Simulation summary

CCSD(T)//ωB97X-D3(BJ) gives the gas-phase dissociative electron attachment e⁻ + InMe2(O2CH) → InMe2 + O2CH⁻ (remark: not checked against measurements) a thermochemical threshold Eth(0 K) of 1.28 eV.

CCSD(T)//ωB97X-D3(BJ) gives the gas-phase reaction e + GaClI → GaCl + I⁺ + 2e (remark: not checked against measurements) a thermochemical threshold Eth(0 K) of 11.05 eV.

PBE0-D3(BJ)//ωB97X-D3(BJ) gives the gas-phase dissociative ionization e⁻ + TiMeF3 → TiMeF2⁺ + F + 2 e⁻ (remark: not checked against measurements) a thermochemical threshold Eth(0 K) of 14.23 eV.

CCSD(T)//ωB97X-D3(BJ) gives F-atom loss on electron ionization of gaseous ZrFCl3 (products: ZrCl3⁺ + F + 2 e⁻) (remark: not checked against measurements) a thermochemical threshold Eth(0 K) of 14.41 eV.

B2GP-PLYP-D3(BJ)//ωB97X-D3(BJ) predicts that the gas-phase dissociative electron attachment e⁻ + 1,4-C6H4F2 → C6H3F2⁻ (SMILES Fc1[c]cc(F)cc1) + H (parent molecule: 1,4-difluorobenzene) (remark: not checked against measurements) has a thermochemical threshold Eth(0 K) of 2.91 eV.

PBE0-D3(BJ)//ωB97X-D3(BJ) predicts that the gas-phase dissociative ionization e⁻ + BCl2(StBu) → BCl2⁺ + StBu + 2 e⁻ (remark: not checked against measurements) has a thermochemical threshold Eth(0 K) of 11.77 eV.

PBE0-D3(BJ)//ωB97X-D3(BJ) gives dissociative attachment of an electron to an isolated W(PF3) molecule yielding PF3⁻ and atomic W (remark: not checked against measurements; includes a large, rough spin-orbit shift; a ground state's spin is unsure) a thermochemical threshold Eth(0 K) of 1.22 eV.

r²SCAN-D4//ωB97X-D3(BJ) predicts that the gas-phase dissociative ionization e⁻ + CF3OCHF2 → CHF2O + CF3⁺ + 2 e⁻ (parent molecule: difluoromethyl trifluoromethyl ether) has a thermochemical threshold Eth(0 K) of 13.23 eV.

ωB97M-V//ωB97X-D3(BJ) gives electron ionization of gaseous SnF2(NH2)2 with neutral loss of SnF2(NH2) to leave NH2⁺ and 2 free electrons (remark: not checked against measurements) a thermochemical threshold Eth(0 K) of 14.20 eV.

B2GP-PLYP-D3(BJ)//ωB97X-D3(BJ) predicts that the gas-phase dissociative electron attachment e⁻ + SiPhF2 → SiPhF + F⁻ (remark: not checked against measurements) has a thermochemical threshold Eth(0 K) of 1.69 eV.

r²SCAN-D4//ωB97X-D3(BJ) predicts that Cl atom elimination from YCl3 upon gas-phase electron capture to leave the YCl2⁻ anion (remark: not checked against measurements) has a thermochemical threshold Eth(0 K) of 4.13 eV.

B2GP-PLYP-D3(BJ)//ωB97X-D3(BJ) predicts that the gas-phase dissociative electron attachment e⁻ + SiF3(OMe) → SiF2(OMe)⁻ + F (remark: not checked against measurements) has a thermochemical threshold Eth(0 K) of 5.03 eV.

ωB97M-V//ωB97X-D3(BJ) gives the gas-phase dissociative ionization e⁻ + ReO(NMe2) → Re(NMe2) + O⁺ + 2 e⁻ (remark: not checked against measurements) a thermochemical threshold Eth(0 K) of 20.53 eV.

r²SCAN-D4//ωB97X-D3(BJ) predicts that the gas-phase reaction e + SiCl3(SH) → SiCl2(SH) + Cl⁺ + 2e (remark: not checked against measurements) has a thermochemical threshold Eth(0 K) of 17.51 eV.

ωB97M-V//ωB97X-D3(BJ) predicts that the gas-phase dissociative ionization e⁻ + Zn(tBu)2 → Zn(tBu)⁺ + tBu + 2 e⁻ (remark: not checked against measurements) has a thermochemical threshold Eth(0 K) of 8.98 eV.

PBE0-D3(BJ)//ωB97X-D3(BJ) gives the gas-phase DEA channel MnI(CO)4 + e⁻ → MnI(CO)3⁻ + CO (remark: not checked against measurements; the double hybrid and the other functionals disagree) a thermochemical threshold Eth(0 K) of -1.02 eV.

ωB97M-V//ωB97X-D3(BJ) predicts that the gas-phase dissociative ionization e⁻ + Ru(CO)(PMe3) → Ru(PMe3)⁺ + CO + 2 e⁻ (remark: not checked against measurements; far from the other functionals; a ground state's spin is unsure) has a thermochemical threshold Eth(0 K) of 7.50 eV.

ωB97M-V//ωB97X-D3(BJ) predicts that the reaction Ba(OH)2(g) + e⁻ → Ba(OH)⁺(g) + OH(g) + 2e⁻ (remark: not checked against measurements) has a thermochemical threshold Eth(0 K) of 8.97 eV.

r²SCAN-D4//ωB97X-D3(BJ) predicts that the gas-phase dissociative ionization e⁻ + Mn(MeCp)(CO)3 → Mn(MeCp)(CO)2 + CO⁺ + 2 e⁻ (remark: the double hybrid and the other functionals disagree; a ground state's spin is unsure) has a thermochemical threshold Eth(0 K) of 16.29 eV.

CCSD(T)//ωB97X-D3(BJ) predicts that the gas-phase reaction e + HOI → IO + H⁺ + 2e (remark: not checked against measurements) has a thermochemical threshold Eth(0 K) of 17.73 eV.

CCSD(T)//ωB97X-D3(BJ) predicts that the gas-phase dissociative electron attachment e⁻ + NiF(OH) → NiF + OH⁻ (remark: not checked against measurements) has a thermochemical threshold Eth(0 K) of 2.45 eV.

ωB97M-V//ωB97X-D3(BJ) predicts that the gas-phase dissociative electron attachment e⁻ + HfCl3(NHtBu) → HfCl3⁻ + NHtBu (remark: not checked against measurements) has a thermochemical threshold Eth(0 K) of 3.23 eV.

r²SCAN-D4//ωB97X-D3(BJ) gives the gas-phase dissociative electron attachment e⁻ + LaCl3(NHMe2) → LaCl3⁻ + HNMe2 (remark: not checked against measurements) a thermochemical threshold Eth(0 K) of -0.10 eV.

r²SCAN-D4//ωB97X-D3(BJ) gives electron-impact dissociative attachment of CFCl2Br gas forming CCl2Br and F⁻ (remark: not checked against measurements) a thermochemical threshold Eth(0 K) of 1.05 eV.

CCSD(T)//ωB97X-D3(BJ) gives the gas-phase dissociative ionization e⁻ + SeMe2 → SeMe + CH3⁺ + 2 e⁻ (remark: not checked against measurements) a thermochemical threshold Eth(0 K) of 12.42 eV.

r²SCAN-D4//ωB97X-D3(BJ) gives Br-atom loss on electron ionization of gaseous CHClBr2 (products: CHClBr⁺ + Br + 2 e⁻) a thermochemical threshold Eth(0 K) of 10.60 eV.

B2GP-PLYP-D3(BJ)//ωB97X-D3(BJ) predicts that the gas-phase ion-pair formation e⁻ + AsH2(SMe) → AsH(SMe)⁺ + H⁻ + e⁻ (remark: not checked against measurements) has a thermochemical threshold Eth(0 K) of 9.78 eV.

B2GP-PLYP-D3(BJ)//ωB97X-D3(BJ) predicts that the gas-phase dissociative ionization e⁻ + TiCpMe3 → TiCpMe2⁺ + CH3 + 2 e⁻ (remark: not checked against measurements) has a thermochemical threshold Eth(0 K) of 8.97 eV.

B2GP-PLYP-D3(BJ)//ωB97X-D3(BJ) gives I-atom loss on electron ionization of gaseous GeBr2I (products: GeBr2⁺ + I + 2 e⁻) (remark: not checked against measurements) a thermochemical threshold Eth(0 K) of 10.51 eV.

B2GP-PLYP-D3(BJ)//ωB97X-D3(BJ) gives the gas-phase ion-pair dissociation e⁻ + MoCl3(NH2) → MoCl2(NH2)⁺ + Cl⁻ + e⁻ (remark: not checked against measurements) a thermochemical threshold Eth(0 K) of 8.12 eV.

r²SCAN-D4//ωB97X-D3(BJ) predicts that Br-atom loss on electron ionization of gaseous CHBrI (products: CHI⁺ + Br + 2 e⁻) (remark: not checked against measurements) has a thermochemical threshold Eth(0 K) of 11.75 eV.

CCSD(T)//ωB97X-D3(BJ) gives electron-impact dissociative attachment of As(O)H gas forming AsO and H⁻ (remark: not checked against measurements) a thermochemical threshold Eth(0 K) of 1.78 eV.